DFT results

Crystal, Space group, System, Functional, Result
LiBaAlBi2, I-4m2, -, DFT-LDA, computed band gap 0.00 eV
RbCrS2, R3m, "(10-10) biaxial strain, ε = +1%", HSE06 hybrid DFT, lowest optical phonon at the zone centre (negative if imaginary) 79.48 cm⁻¹
Lu2YBiO6, R3, constrained to the Lu2BiSbO6 lattice, AK13, computed band gap 4.25 eV
ScPdAs, F-43m, -, SevenNet-l3i5+D3(BJ) (machine-learned potential), shear modulus (Hill average) 16.26 GPa; Young's modulus (Hill average) 46.82 GPa; elastic constant C11 138.3 GPa; elastic constant C12 124.1 GPa; elastic constant C44 28.06 GPa; Poisson's ratio (Hill average) 0.439